DFT results

Within GGA-PBEsol, GeSi3W2 (Cm, no. 8) is found to have an E_f of -0.3 eV per atom.
Within DFT-LDA, GeNbO6Ta (P4_2nm, no. 102) (remark: doubtful: it includes the strain energy of another functional's geometry) is found to have an E_f of -2.7 eV per atom.
dicalcium nitride (R-3m, no. 166) was studied in r²SCAN, where its E_f equals -0.9 eV per atom.
Sn2TiBiO6 (Fm-3m) was studied in DFT-LDA, where its E_f equals -1.8 eV per atom.
zirconium molybdenum sulfide (ZrMoS5) (Pm, no. 6) was studied in GGA-PBEsol (remark: doubtful: it includes the strain energy of another functional's geometry), where its E_f equals -0.6 eV per atom.
Within MACE-MPA-0 (machine-learned potential), SSe4TeZn6 (P3m1, no. 156) is found to have an E_f of -0.7 eV per atom.
Within GGA-PBE, intermetallic Y2Co3Al9 (Cmcm, no. 63) is found to have an E_f of -0.6 eV per atom.
Ge3Hf3N8 (Imm2, no. 44) was studied in PET-OMat-S+D3(BJ) (machine-learned potential), where its E_f equals -0.8 eV per atom.
intermetallic AgIn2Sn2 (I4mm, no. 107) was studied in PBE+D3(BJ), where its E_f equals 0.0 eV per atom.
Within GGA-PBEsol, GaS2Se2V (P2/m, no. 10) (remark: doubtful: it includes the strain energy of another functional's geometry) is found to have an E_f of -0.5 eV per atom.
Within GGA-PBE, TaW2Si6 (C222) is found to have an E_f of -0.3 eV per atom.
As measured, HfO2 (monoclinic, P21/c) has a formation enthalpy of -1144.7 kJ/mol (298 K). cubic hafnia was studied in GGA-PBE, where its E_f equals -3.5 eV per atom.